First-principles data

r2SCAN gives the (010) surface of ZnZrN2 (Pna21) a specific surface energy of 1.6 J m-2.
r2SCAN predicts that CoSb₂O₆ (110) (P4₂/mnm) has a specific surface energy of 1.3 J m-2.
r2SCAN gives Cu₂BeSiTe₄ (112) (I4̄2m) (remark: may be polar) a specific surface energy of 0.5 J m-2.
r2SCAN predicts that the (101) surface of Ba3In2O6 (I4/mmm) has a specific surface energy of 0.8 J m-2.
r2SCAN gives perovskite SrIrO₃ (210) a specific surface energy of 1.2 J m-2.
r2SCAN+rVV10 gives LiSr₂ReN₄ (101) (P2₁/m) a specific surface energy of 0.9 J m-2.
r2SCAN predicts that SrCu₂S₂ (001) (I4₁/amd) has a specific surface energy of 0.5 J m-2.
r2SCAN gives Sn₅Se₇ (001) (C2/m) a specific surface energy of 0.1 J m-2.
r2SCAN predicts that the (110) surface of Ba8In8O19 (Cm) has a specific surface energy of 0.9 J m-2.
r2SCAN predicts that the (221) surface of TaZn2Al (P4/mmm) has a specific surface energy of 2.1 J m-2.
r2SCAN gives the (331) surface of fluorite-type PtSn2 (Fm-3m) a specific surface energy of 0.7 J m-2.
r2SCAN+rVV10 gives HgIn₂Se₄ (110) (I4̄) (remark: may be polar) a specific surface energy of 0.6 J m-2.
r2SCAN gives Ta₅Ge₃ (213) (I4/mcm) a specific surface energy of 2.0 J m-2.
r2SCAN gives antiperovskite Ti₃TlC (310) a specific surface energy of 2.2 J m-2.
r2SCAN predicts that Tb₃Ni₄Si₄ (107) (Immm) (no spin) has a specific surface energy of 1.5 J m-2.
r2SCAN gives Pd₇Ag (111) (Fm3̄m) a specific surface energy of 1.5 J m-2.